Computed values

Cd2Mg6S5Te3 (P3m1), -1% biaxial strain in the (0001) plane by DFT-HSE06 => calculated minimum vertical band gap 1.310 eV, m_h* (harmonic average over directions) 0.373 m_e, energy relative to the unstrained structure 1.585 meV/atom, average in-plane stress (tensile positive) -0.888 GPa
Y6WO12 (R-3), at 12 GPa by MN15-L => calculated minimum vertical band gap 3.795 eV
monoclinic Pt3SnTe8 (#10) by DFT (LDA) (remark: doubtful: it includes the strain energy of another functional's geometry) => ΔE relative to the P-3m1 configuration 8.149 meV/atom
orthorhombic PdNbSi (#62), +1% uniaxial strain along [100] by DFT-PBEsol => cell volume per atom 14.9 A^3/atom
monoclinic Sc3Te2Se2 (#12) by r²SCAN+rVV10 => formation energy -1.72 eV/atom
monoclinic TaPt2S6 (#12) by SevenNet-l3i5 (machine-learned potential) (remark: doubtful: it includes the strain energy of another functional's geometry) => formation energy -0.57 eV/atom
orthorhombic Rh2UGe2 (#69) by MACE-MPA-0 (machine-learned potential) => formation energy -0.54 eV/atom
monoclinic VTa2TiS8 (#10) by DFT (LDA) => magnetization M 0.09 μ_B/atom
trigonal Rh2LaO6 (#162), +2.4% biaxial strain in the (10-10) plane, other dimensions held by PBEsol+DMFT => calculated bandgap energy 0.00 eV
TaPtSi (Pnma), +1.5% biaxial strain in the (001) plane by DFT (LDA) => density of states within about 0.4 eV of the Fermi energy 0.517 states/eV per atom
orthorhombic NbCsS3 (#38) by DFT-r2SCAN (remark: doubtful: it relaxed to a cell whose proportions differ from the given one's by over 8%) => electron band mass 0.67 m_e
hexagonal TlY2RbSe4 (#187), +2% biaxial strain in the (11-20) plane, other dimensions held by DFT-HSE06 => calculated bandgap energy 2.59 eV
CaPdPO6 (P312), -3.6% biaxial strain in the (0001) plane, other dimensions held by TM (remark: doubtful: the average over energy may be far from the value at the Fermi level itself, and can even change the other way) => density of states within about 0.2 eV of the Fermi energy 0.663 states/eV per atom
monoclinic InSbS2 (#12) by MS2 (remark: doubtful: it includes the strain energy of another functional's geometry) => formation energy -0.39 eV/atom
rhombohedral RuSn2HfBa4O12 (#166) by DFT-HSE06 => calculated bandgap energy 2.31 eV
rhombohedral Cu3O2 (#166) by DFT-r2SCAN => bulk modulus 56 GPa
SrNiHgGa2 (P4/mmm) by DFT-r2SCAN => density of states within about 0.2 eV of the Fermi energy 0.523 states/eV per atom
tetragonal SnAlAu2Ba (#129), at 0.5 GPa by DFT-r2SCAN => cell volume per atom 24.3 A^3/atom
rhombohedral ordered Si0.5Ge0.1Sn0.4 (#160), +1% biaxial strain in the (10-10) plane by DFT-r2SCAN => cell volume per atom 26.3 A^3/atom
trigonal Sn2CaS3 (#164) by DFT-HSE06 => cell volume per atom 24.5 A^3/atom
cubic AlSc3 (#221), on the lattice of Sc3Sn by DFT (LDA) => bulk modulus 59 GPa
cubic Hf3N4 (I-43d) by DD-r²SCANH+SOC => calculated minimum vertical band gap 1.849 eV; vs observed: band gap 1.8 eV (cubic (c-Hf3N4))
monoclinic Pt3Fe8Co (#10) by DFT-PBEsol => magnetization M 1.93 μ_B/atom
CuS2C2O6F6 (P-1), -1% uniaxial strain along [010] by LDA+U => magnetization M 0.06 μ_B/atom
rhombohedral lead metastannate (#167) by rev-vdW-DF2 => optical transition energy (median) 5.943 eV, ΔE (vs. Fd-3m phase) -102.1 meV/atom
TiWNiAl5 (P2) by DFT-HSE06 (remark: doubtful: it includes the strain energy of another functional's geometry) => formation energy -0.29 eV/atom
tetragonal ScLaOS2 (#129) by DFT-r2SCAN => crystallographic density D_x 4.305 g/cm3, average distance from each atom to its closest neighbor 2.408 Å, unit cell dimension a 3.899 Å, unit-cell parameter c 13.40 Å, mean first-shell distance at the S site 2.686 Å
Ni6RhCo (P4/mmm) by DFT-r2SCAN => calculated bandgap energy 0.00 eV
trigonal Mn3MgSSe3 (#156), on the lattice of MgZn3SSe3 by PET-OMat-S (machine-learned potential) => bulk modulus 59 GPa
hexagonal AlInZn4O7 (#194) by DFT-r2SCAN => formation energy -2.02 eV/atom
trigonal ZnCd5SSe5 (#156), -2% biaxial strain in the (0001) plane by Stillinger-Weber (force field) => cell volume per atom 25.5 A^3/atom
hexagonal SbSeCl (#186) by DSH => calculated bandgap energy 1.74 eV